Simulation summary

DFT-r2SCAN gives tetragonal Ag1 Au4 Mg5 (space group P4/mmm) an average net Bader charge per Mg atom of 1.61 e, an average net Bader charge per Ag atom of -1.35 e and an average net Bader charge per Au atom of -1.67 e.
DFT-r2SCAN gives Y2Nb4Al3N3 (space group C2/c) an average net Bader charge per Y atom of 1.64 e, an average net Bader charge per Nb atom of 0.95 e, an average net Bader charge per Al atom of -0.59 e and an average net Bader charge per N atom of -1.77 e.
r2SCAN+rVV10 gives hexagonal Au1 Fr3 Po1 (space group P63/m) an average net Bader charge per Fr atom of 0.69 e, an average net Bader charge per Au atom of -0.68 e and an average net Bader charge per Po atom of -1.39 e.
DFT-r2SCAN predicts that K2BaPbF6 (space group P21/c) has an average net Bader charge per K atom of 0.89 e, an average net Bader charge per Ba atom of 1.70 e, an average net Bader charge per Pb atom of 1.58 e and an average net Bader charge per F atom of -0.84 e.